Simulation summary

bcc tungsten (110) junction with a 11-atomic-plane N-terminated rock-salt TiN(111) liner, listed from the bottom up, matched at 10:9:10 surface cells, strained by up to 1.3%, close-packed rows parallel by DFT (r2SCAN) (remark: an idealized interface) => net sheet charge density of the lower W (Bader partitioning) 10.8 e/nm², net Bader charge per unit area of the TiN -21.6 e/nm², upper tungsten net Bader charge per unit area 10.8 e/nm²
the bcc W(110) / about 10 Å of melt-quenched W2N / bcc W(110) junction, the lowest in energy of 3 small samples, listed from the bottom up, close-packed rows parallel by DFT (r2SCAN) (remark: a learned potential made the glass; the film has reacted with the leads) => net sheet charge density of the lower W (Bader partitioning) 3.9 e/nm², net Bader charge per unit area of the W2N -8.0 e/nm², upper tungsten net Bader charge per unit area 4.2 e/nm²
bcc W(110) / 1 atomic plane of hcp Ti(0001) / bcc W(110) junction, listed from the bottom up, matched at 15:14:15 surface cells, strained by up to 1.3%, close-packed rows parallel by DFT (r2SCAN) (remark: an idealized interface; a layer is distorted or partly rebuilt) => net sheet charge density of the lower W (Bader partitioning) -6.8 e/nm², areal Bader charge density of the Ti 13.7 e/nm², upper tungsten net Bader charge per unit area -6.8 e/nm²